DFT results

## V_O defect in the TiN(001)–m-HfO2(010)–TiN(001) sandwich, 4-fold Hf-coordinated site in m-HfO2, 9.5 Å from the electrode's outermost plane at interface 1, 9.4×10¹³ cm⁻²
DFT (r2SCAN) results
remark: one site in one model; not checked against measurements
defect formation energy for electrons exchanged with the electrode Fermi level, with respect to O2 molecules: 6.76 eV
ΔE for O scavenging from this site into an inner N site of the electrode, displaced N towards or into the interface (negative if favourable): 6.85 eV
gettering energy of this site's O at pre-existing N vacancies in the electrode (negative = favorable): 2.19 eV
ΔE for O transfer from this site to the nearest interface (negative = exothermic): 0.64 eV

## non-crystalline In–Ga–Zn oxide with [In]:[Ga]:[Zn] = 1:1:2, O atom (of those within 4 Å) whose 1s level changes most at an O vacancy (charge 0)
HSE06 ΔSCF on r2SCAN geometries results
remark: not checked against measurements; a learned potential made the glass; some sites may ionize in a larger cell; some sites aren't minima in HSE06; some sites include a lasting rearrangement of the glass
O 1s BE shift vs. the defect-free film's O mean (average of 21 sites): -0.19 eV
Eb(O 1s, lowest of 21 sites) − Eb(O 1s, defect-free film mean): -1.23 eV
shift in O 1s core-electron binding energy (ΔCEBE) from the O average of the film without defects, maximum of 21 sites: 0.77 eV
1σ width of the O 1s core-level shift (CLS) distribution for 21 sites: 0.48 eV
avg. ΔBE(O 1s) (4 sites bonded to 1 In + 1 Ga + 2 Zn, vs. mean O BE of the defect-free film): -0.11 eV
O 1s XPS binding energy shift from the oxygen average of the defect-free film, mean of the 3 sites coordinated to 1 In and 3 Zn: -0.18 eV

## 4H-carborundum (No. 186), O interstitial defect adjacent to B substituting for C (O_{i}–B_{C}), most stable geometry for each charge state
DFT (r2SCAN) results
remark: one charge would lose its carrier to a band; not checked against measurements
double donor level (+1/+2) above Ev: -0.18 eV
rate of change with pressure of ET − EV for the (+2/+1) level: 3 meV/GPa
pressure coefficient of the depth of the (+2/+1) charge transition level below the conduction band edge: 0 meV/GPa

## a-Si3N4 with an areal density of 4.3 per nm² for NH2 and 4.3 per nm² for NH, MoO2Cl2 adsorbed on a full inhibitor layer of pinacolborane (bound by HBpin + H* → BC6H12O2* + H2; 1.7 per nm²), less one molecule per cell,, 1.16 nm² of surface per supercell
HSE06-D3(BJ)//r2SCAN+rVV10 results
remark: not checked against measurements; one patch of a glass that a learned potential made; the slab has a lower form
molecular adsorption energy, E(surface + molecule) − E(surface) − E(molecule): -1.70 eV